First-principles data

Crystal & Symmetry & Case & Theory & Remark & Work function Φ [eV] \\
\hline
ZrMoS$_{4}$ & No. 8 & freestanding sheet, 1 layer & DFT (PBE) & - & 6.05 \\
TaWO$_{4}$ (100) & No. 65 & 10.5 Å film & DFT (PBEsol) & - & 4.32 \\
B$_{2}$NP (11-20) & No. 160 & 4.3 Å film & DFT (PBE) & - & 5.47 \\
MoReS2Se2 & Cm & sheet, 1 layer & PBE+D3(BJ) & doubtful & 4.07 \\